orthorhombic Sb2Se3 (space group Pnma), interstitial Mg
functional: r2SCAN+rVV10
Bader charge of the Mg atom (defect charge +2): 1.66 e
Bader charge of the Mg atom (defect charge 0): 1.62 e

InAl3P4 (space group P-43m), interstitial Mg, an ordered alloy
functional: r2SCAN
remark: the guest may have taken a host atom's site
Bader charge of the Mg atom (defect charge 0): 1.60 e